Calculated properties

Calculations on a surface W atom (bonded to H and 10 W, and to C of the adsorbate; level with the adsorbate-free surface's top heavy atom) beside intact adsorbed MeCHO on W(110) (clean surface) (coverage 0.88 per nm²) with r2SCAN ΔSCF on r2SCAN+rVV10 geometries (remark: its lab check passed, but had no case like this) yield a W 4f7/2 binding energy (referenced to the Fermi level, calibrated to one measured line) of 31.26 eV, a W 4f7/2 binding energy shift relative to the substrate peak of -0.13 eV, a ΔBE_initial(W 4f7/2) vs. substrate peak of 0.01 eV and a final-state contribution to the W 4f7/2 core-level shift relative to the substrate peak of -0.14 eV.